Formula & Space group & Case & Theory & Remark & Result \\
\hline
Ga$_4$GeSb$_2$Se & No. 121 & - & PBEsol & without LO-TO splitting & highest-frequency Γ mode without LO–TO splitting 258 1/cm \\
SrCaTi4O10 & P1 & -3% biaxial strain in the (100) plane, other dimensions held & WC & doubtful & harmonic average of the effective mass of holes over crystal directions 3.008 mₑ \\
NiRu$_7$ & No. 187 & -0.5% biaxial strain in the (10-10) plane & PBEsol & - & DOS within ~0.2 eV of E$_F$ 1.094 states/eV per atom; ΔE vs. the undeformed cell 1.456 meV per atom; average in-plane stress (tensile positive) -3.295 GPa \\
MgCdY$_6$Sn$_4$ & No. 123 & - & PBEsol & - & formation energy per atom -0.57 eV/atom \\
CaTlO$_6$I & No. 149 & - & MACE-MPA-0 (machine-learned potential) & - & elastic modulus C$_{44}$ 24.96 GPa; polycrystalline Poisson's ratio ν (Hill average) 0.321; longitudinal wave velocity of the polycrystalline aggregate 4.391 km/s; S-wave velocity of the polycrystalline material 2.254 km/s; Debye temperature (elastic) 307.1 K \\
Hf2CAs & P63/mmc & -1% biaxial strain in the (0001) plane & v2-sregTM & - & DOS within ~0.2 eV of E$_F$ 0.491 states/eV per atom \\
Fe$_2$Mg$_2$OTe$_3$ & No. 115 & spins up-up-down-down & PBEsol & - & ⟨d$_{NN}$⟩ 2.351 angstrom \\
MnRhCoGe & No. 216 & -2% uniaxial strain along [111] & PET-OMat-S (machine-learned potential) & - & ΔE vs. the undeformed cell 4.356 meV per atom; uniaxial stress (tension positive) -5.506 GPa \\